Calculated properties

1. magnesium mercury sulfide (MgHgS₂) (space group R3̄m, No. 166), under 6 GPa: GW (G₀W₀@r²SCAN) calculated band gap 2.46 eV
2. nickel oxide (NiO₂) (space group P6₃mc, No. 186), under biaxial strain of +0.75% in the (0001) plane: HSE06+D3 calculated band gap 2.56 eV
3. strontium hafnium oxide (Sr₂HfO₄) (space group Pbam, No. 55), under biaxial strain of +3% in the (001) plane, other dimensions fixed: N12-SX calculated band gap 5.12 eV
4. Cd₂Zn₃S₃Se₂ (space group Imm2, No. 44), under biaxial strain of +3% in the (010) plane: TASK calculated band gap 2.42 eV